DFT results

* RuO2(110)-supported Al_2 cluster (bare support), lowest-energy structure lying parallel to the surface: DFT (PBEsol) (remark: the slab's magnetism may be an artefact) closest Al···Al contact within the cluster 2.95 angstrom, nearest-neighbor distance to a surface O atom 1.85 angstrom, Q_Bader of the cluster 3.49 e, Σm_Hirshfeld over the cluster atoms (spin only) 0.0 μ_B, metal–support adhesion energy of the whole cluster, with the free cluster held in its adsorbed shape (positive if bound) 8.53 eV
* Al_6 on clean rutile TiO2(110), lowest-energy structure lying parallel to the surface: r2SCAN+rVV10 (remark: depends on the slab's thickness; the flat form isn't level) closest Al···Al contact within the cluster 2.56 angstrom, nearest-neighbor distance to a surface O atom 1.79 angstrom, Σm_Hirshfeld over the cluster atoms (spin only) 0.4 μ_B, metal–support adhesion energy of the whole cluster, with the free cluster held in its adsorbed shape (positive if bound) 11.49 eV